Within r2SCAN+rVV10, TlNbOBr4 in C2, no. 5 (300 K) is found to have a median phonon MFP for thermal transport of 5.7 nm, a median speed of heat-carrying phonons of 2.4 km s⁻¹ and a median heat-carrier lifetime of 1.4 ps.